LiGaO2 (space group Pna21) / r2SCAN / CB to CB+1 separation ΔE at the CBM k-point: 3.42 eV / minimum splitting between the top two valence bands near the VBM: 0.01 eV / effective hole mass mh* along the direction of smallest mass: 0.94 m_e / effective hole mass mh* along the direction of largest mass: 4.25 m_e / magnitude of the exchange splitting of the valence band edge: 0.00 eV / splitting between the top two valence bands at the VBM: 0.09 eV
Mg5CdS6 (space group P31m) / r2SCAN / CB to CB+1 separation ΔE at the CBM k-point: 1.40 eV / minimum splitting between the top two valence bands near the VBM: 0.00 eV / effective hole mass mh* along the direction of smallest mass: 1.61 m_e / effective hole mass mh* along the direction of largest mass: 2.35 m_e / magnitude of the exchange splitting of the valence band edge: 0.00 eV / splitting between the top two valence bands at the VBM: 0.02 eV
ilmenite-type NaBiO3 / r2SCAN / CB to CB+1 separation ΔE at the CBM k-point: 2.32 eV / minimum splitting between the top two valence bands near the VBM: 0.00 eV / effective hole mass mh* along the direction of smallest mass: 11.09 m_e / effective hole mass mh* along the direction of largest mass: 17.45 m_e / magnitude of the exchange splitting of the valence band edge: 0.00 eV / splitting between the top two valence bands at the VBM: 0.12 eV
O4 Sn1 Zr1 (space group P2/c) / r²SCAN+rVV10 / CB to CB+1 separation ΔE at the CBM k-point: 0.75 eV / minimum splitting between the top two valence bands near the VBM: 0.00 eV / effective hole mass mh* along the direction of smallest mass: 2.23 m_e / effective hole mass mh* along the direction of largest mass: 3.76 m_e / magnitude of the exchange splitting of the valence band edge: 0.00 eV / splitting between the top two valence bands at the VBM: 0.22 eV
C1 Hf2 N4 (space group P-3m1) / r2SCAN / CB to CB+1 separation ΔE at the CBM k-point: 1.35 eV / minimum splitting between the top two valence bands near the VBM: 0.63 eV / effective hole mass mh* along the direction of smallest mass: 0.66 m_e / effective hole mass mh* along the direction of largest mass: 3.16 m_e / magnitude of the exchange splitting of the valence band edge: 0.00 eV / splitting between the top two valence bands at the VBM: 0.80 eV
Ba1 Te2 (space group I4/mcm) / r²SCAN+rVV10 / CB to CB+1 separation ΔE at the CBM k-point: 0.85 eV / minimum splitting between the top two valence bands near the VBM: 1.07 eV / effective hole mass mh* along the direction of smallest mass: 0.31 m_e / effective hole mass mh* along the direction of largest mass: 1.86 m_e / magnitude of the exchange splitting of the valence band edge: 0.00 eV / splitting between the top two valence bands at the VBM: 1.18 eV
β-Ga2O3 (space group C2/m) / r²SCAN+rVV10 / CB to CB+1 separation ΔE at the CBM k-point: 3.37 eV / minimum splitting between the top two valence bands near the VBM: 0.18 eV / effective hole mass mh* along the direction of smallest mass: 2.30 m_e / effective hole mass mh* along the direction of largest mass: 5.92 m_e / magnitude of the exchange splitting of the valence band edge: 0.00 eV / splitting between the top two valence bands at the VBM: 0.52 eV
Ba2 O7 Si2 Zn1 (space group C2/c) / r²SCAN+rVV10 / CB to CB+1 separation ΔE at the CBM k-point: 1.00 eV / minimum splitting between the top two valence bands near the VBM: 0.02 eV / effective hole mass mh* along the direction of smallest mass: 2.02 m_e / effective hole mass mh* along the direction of largest mass: 13.02 m_e / magnitude of the exchange splitting of the valence band edge: 0.00 eV / splitting between the top two valence bands at the VBM: 0.15 eV
bismite (Bi2O3) / r2SCAN / CB to CB+1 separation ΔE at the CBM k-point: 0.24 eV / minimum splitting between the top two valence bands near the VBM: 0.00 eV / effective hole mass mh* along the direction of smallest mass: 0.94 m_e / effective hole mass mh* along the direction of largest mass: 2.02 m_e / magnitude of the exchange splitting of the valence band edge: 0.00 eV / splitting between the top two valence bands at the VBM: 0.19 eV
Cd2 Cu1 Ga1 Te4 (space group I-42m) / r²SCAN+rVV10 / CB to CB+1 separation ΔE at the CBM k-point: 1.49 eV / minimum splitting between the top two valence bands near the VBM: 0.00 eV / effective hole mass mh* along the direction of smallest mass: 0.63 m_e / effective hole mass mh* along the direction of largest mass: 0.64 m_e / magnitude of the exchange splitting of the valence band edge: 0.00 eV / splitting between the top two valence bands at the VBM: 0.00 eV
Ge3 N4 (space group P31c) / r²SCAN+rVV10 / CB to CB+1 separation ΔE at the CBM k-point: 1.65 eV / minimum splitting between the top two valence bands near the VBM: 0.37 eV / effective hole mass mh* along the direction of smallest mass: 0.50 m_e / effective hole mass mh* along the direction of largest mass: 45.79 m_e / magnitude of the exchange splitting of the valence band edge: 0.00 eV / splitting between the top two valence bands at the VBM: 0.54 eV
C1 Ga3 N3 Si1 (space group Pmn21) / r2SCAN / CB to CB+1 separation ΔE at the CBM k-point: 1.73 eV / minimum splitting between the top two valence bands near the VBM: 0.01 eV / effective hole mass mh* along the direction of smallest mass: 0.66 m_e / effective hole mass mh* along the direction of largest mass: 19.4 m_e / magnitude of the exchange splitting of the valence band edge: 0.00 eV / splitting between the top two valence bands at the VBM: 0.03 eV